## Si-O bond-breaking step in the wet etch of Si(OH)3-OHf(OH)3 (cluster model of Hf silicate) by aqueous F⁻, 3 further explicit waters, etchant at 1 mol/L, associative path
LC-ωPBE-D3(BJ)/SMD//B3LYP-D4 results
remark: this method missed its lab check; includes the metal's uptake of water; the metal may hold too few waters; forms with a further bridge, which can be much lower, were left out
Gibbs free energy of the first transition state (Si-F bond formation) relative to the separated reactants at 25 °C: 2.6 kJ mol⁻¹
Gibbs energy change from the separated reactants to the first intermediate (adduct) at 25 °C: -3.8 kJ mol⁻¹
G_rel of the 2nd TS (2 H transfers, T = 25 °C, zero at isolated reactants): 20.8 kJ mol⁻¹
free energy of intermediate 2 (an adduct) with respect to the isolated reactants at 25 °C: -9.2 kJ mol⁻¹
ΔG(separated reactants → Si-O cleavage TS3) at 25 °C: 11.3 kJ mol⁻¹

## aqueous-phase H2O2 oxidation of the Si-H bond in SiH2(OH)-H, 3 further explicit waters, etchant at 1 mol/L, multistep oxidation
ωB97M-V/SMD//B3LYP-D4 results
remark: this method missed its lab check; in ωB97M-V/SMD it lies below a neighboring minimum, so is no barrier from that side
ΔG‡(TS1) relative to separated reactants (Si–O formation + 2 H transfers, 25 °C): 76.1 kJ mol⁻¹

## aqueous oxidation of the Si-Si bond of SiH-Si under the dimer of a nine-atom cage cut from Si(100) and capped with H (a cluster model of silicon) by peracetic acid, 3 further explicit waters, etchant at 1 mol/L, multistep oxidation
PBE0-D3(BJ)/SMD//B3LYP-D4 results
remark: this method missed its lab check; no saddle was found, so a constrained structure stands in for it
Gibbs free energy of the first transition state (Si-O bond formation) relative to the separated reactants at 25 °C: 84.5 kJ mol⁻¹

## H3PO4-assisted hydrolysis of the Si–N bond in the SiBN cluster model SiF3-NHBH2 in aqueous solution, 3 further explicit waters, etchant at 1 mol/L, associative path
PBE0-D3(BJ)/SMD//B3LYP-D4 results
remark: this method missed its lab check; no saddle was found, so a constrained structure stands in for it
Gibbs free energy of the first transition state (Si-O bond formation) relative to the separated reactants at 25 °C: 46.7 kJ mol⁻¹

## Ge-Si bond-breaking step in wet etching of SiGe (modeled by the GeH2(SiH3)-SiH3 cluster) by liquid water, 6 further explicit waters, in pure water, direct path with no adduct
PBE0-D3(BJ)/SMD//B3LYP-D4 results
remark: this method missed its lab check; no saddle was found, so a constrained structure stands in for it
Gibbs energy of the first transition state relative to the separated reactants (Ge-O forms, Ge-Si breaks and 2 H transfers, 25 °C): 186.6 kJ/mol

## aqueous cleavage of the Si-Sb bond of SiF3-SbH2 (a cluster model of antimony-doped silicon) by F⁻, 3 further explicit waters, etchant at 1 mol/L, associative path
DLPNO-CCSD(T)/CBS//B3LYP-D4 plus ωB97M-V/SMD solvation results
remark: this method missed its lab check; no saddle was found, so a constrained structure stands in for it
Gibbs free energy of the first transition state (Si-F bond formation) relative to the separated reactants at 25 °C: 36.7 kJ mol⁻¹

## aqueous cleavage of the Si-N bond of Si(SiH3)(NH2)2-NHSiH3 (a cluster model of silicon-rich nitride) by HF with H3O⁺, 3 further explicit waters, etchant at 1 mol/L, its parts already together, associative path
ωB97M-V/SMD//B3LYP-D4 results
remark: this method missed its lab check
Gibbs free energy of the first transition state (Si-O bond formation) relative to the separated reactants at 25 °C: -19.9 kJ mol⁻¹
Gibbs energy change from the separated reactants to the first intermediate (adduct) at 25 °C: -34.9 kJ mol⁻¹
G_rel of TS3 (forming Si···F bond, 2 H transfers, zero at separated reactants, 25 °C): -44.5 kJ mol⁻¹

## W–O bond cleavage in WO2(OH)-OWO2OH (a cluster model of WO3) by H3PO4 in aqueous solution, 4 further explicit waters, etchant at 1 mol/L, a path on which the metal first binds the new group
LC-ωPBE-D3(BJ)/SMD//B3LYP-D4 results
remark: this method missed its lab check; the vibrations don't confirm a saddle; includes the metal's uptake of water; the metal may hold too few waters; forms with a further bridge, which can be much lower, were left out
Gibbs free energy of the first transition state (W-O bond formation) relative to the separated reactants at 25 °C: -20.8 kJ mol⁻¹

## H3O⁺-assisted cleavage of the Al–N bond by HF in water for the Al(OH)2(H2O)-NHAl(OH)2(H2O) cluster model of AlN, 3 further explicit waters, etchant at 1 mol/L, its parts already together, a path on which the metal first binds the new group
LC-ωPBE-D3(BJ)/SMD//B3LYP-D4 results
remark: this method missed its lab check; includes the metal's uptake of water; the metal may hold too few waters; forms with a further bridge, which can be much lower, were left out
Gibbs free energy of the first transition state (Al-F bond formation) relative to the separated reactants at 25 °C: -44.0 kJ mol⁻¹
ΔGPC relative to isolated reactants (T = 25 °C): -140.5 kJ mol⁻¹